DFT results

Compound	Space group	Case	Method	Result
ZrB	R-3m	-	r2SCAN+rVV10	bulk modulus B 160 GPa
Sc5N4	No. 166	(10-14) face	r²SCAN	surface energy per unit area 1.83 J/m2